According to HSE06 hybrid DFT, F incorporated on the O sublattice (F_{O}) in Al₂MoO₆ (P4₂/mnm) (site 4f at 0.3 0.3 0) (remark: further charges may be stable) has a transition level above valence band (+1/0) of 1.88 eV and a transition level below conduction band (+1/0) of 0.33 eV.

At the r²SCAN with HSE06 band edges level, Cl incorporated on the O sublattice (Cl_{O}) in BaAu₂O₄ (I4₁/a) (remark: further charges may be stable) shows a transition level above valence band (+1/0) of 2.15 eV and a transition level below conduction band (+1/0) of 0.95 eV.

At the r²SCAN+rVV10 with HSE06 band edges level, As incorporated on the Se sublattice (As_{Se}) in Ba₂TeSe₂ (I4/mmm) (in the growth that favours it most) shows a formation energy with Fermi level in mid gap of 1.63 eV.

According to r²SCAN with HSE06 band edges, interstitial O in Bi5O7(NO3) (P21/c) (in equilibrium with the phases into which the crystal would decompose) (remark: further charges may be stable) has a formation energy with Fermi level at valence band top (charge 0) of 1.01 eV and a formation energy with Fermi level at valence band top (charge -2) of 4.35 eV.

At the HSE06 hybrid DFT level, the (001) surface of MgH₂Se₂O₈ (P2₁/c) (O termination above H, O (out of SeO), Se (out of SeO), O and O, from the bulk band edges) shows an electron affinity of 3.8 eV.

At the r²SCAN with HSE06 band edges level, Y vacancy in YAl3N4 (Cm) (in the growth that favours it most) (remark: further charges may be stable) shows a formation energy with Fermi level in mid gap of 2.97 eV.

According to r2SCAN meta-GGA, the (100) surface of Zn₂Sn₂AsP₃ (C2) (half a plane of P termination above ZnSn) has a surface energy of 0.9 J/m².

At the r2SCAN meta-GGA level, the (110) surface of TmBe₁₃ (Fm3̄c) (half a plane of TmBe termination above Be) shows a surface energy of 2.6 J/m².